Q: What does PBE0-D3(BJ)/SMD//B3LYP-D4 give for aqueous-phase Ga–O bond scission by HF2⁻ in the gallium silicate model cluster [Ga(OH)3-OSi(OH)3]⁻ (3 further explicit waters, etchant at 1 mol/L, a path on which the metal first binds the new group) (remark: this method missed its lab check; continuum solvation is poor at so high a charge; includes the metal's uptake of water; the metal may hold too few waters; forms with a further bridge, which can be much lower, were left out)?
A: The G_rel of the 3rd TS (Ga-O bond-breaking step, T = 25 °C, zero at isolated reactants) is 31.8 kJ/mol.

Q: What does ωB97M-V/C-PCM//B3LYP-D4 give for the aqueous oxidation of the Si-H bond of SiF3-H by H2O2 with NH3 (3 further explicit waters, etchant at 1 mol/L, its parts already together, multistep oxidation) (remark: this method missed its lab check; probably too high, as this functional overestimates saddles with a long O-O bond)?
A: The Gibbs energy of the third transition state relative to the separated reactants (H-O forms, Si-H breaks, O-O breaks and H transfer, 25 °C) is 56.7 kJ/mol.